{"formula": "CoPt2Ge4(110)", "sg": "C2/m, No. 12", "case": "9.5 Å film", "xc": "PBEsol", "computed bandgap energy [eV]": 0.00}
{"formula": "Ru3CoNiAl5", "sg": "P4mm, No. 99", "xc": "HSE06", "computed bandgap energy [eV]": 0.00}
{"formula": "W2Mo3Se10", "sg": "Cm, No. 8", "case": "free-standing 2D crystal, 1 layer", "lab value": "bulk Mo0.6W0.4Se2 (alloy, P63/mmc): smallest direct gap = 1.55 eV (single crystal, 300 K, A exciton transition energy, exciton binding not added, piezoreflectance)", "xc": "HSE06+D3(BJ)", "computed bandgap energy [eV]": 1.93}
{"formula": "CuAgB2Se4", "sg": "I-4, No. 82", "xc": "PBEsol", "computed bandgap energy [eV]": 1.63}
{"formula": "LaOsGe3", "sg": "I4mm", "case": "(100) surface, 13.2 Å film", "xc": "HSE06", "computed bandgap energy [eV]": 0.00}
{"formula": "Sc6Cd5Si", "sg": "Cmmm, No. 65", "xc": "HISS", "computed bandgap energy [eV]": 0.00}
{"formula": "Ge4SSe2Te", "sg": "Pm, No. 6", "case": "free-standing 2D crystal, 1 layer", "xc": "GW (G0W0@r²SCAN)", "computed bandgap energy [eV]": 2.34}
{"formula": "Pt3Pd2", "sg": "I4/mmm", "case": "(110) surface, 7.8 Å film", "xc": "HSEsol", "computed bandgap energy [eV]": 0.00}
{"formula": "InGaN2", "case": "(100)-oriented film, about 8 Å thick ({11-20} on the underlying hexagonal axes)", "xc": "LDA", "computed bandgap energy [eV]": 0.65}
{"formula": "Ca2Nb2O7(110)", "sg": "C2/m, No. 12", "case": "16.4 Å film", "lab value": "bulk Ca2Nb2O7 (phase not stated): band gap = 4.3 eV (powder)", "xc": "HSE06", "computed bandgap energy [eV]": 5.42}
{"formula": "ScMnSi(001)", "sg": "P4/nmm, No. 129", "case": "13.3 Å film", "xc": "PBEsol+DMFT", "computed bandgap energy [eV]": 0.00}
{"formula": "Hf2Ni4ZnAl(10-10)", "sg": "P-3m1, No. 164", "case": "10.5 Å film", "xc": "HSE03", "computed bandgap energy [eV]": 0.00}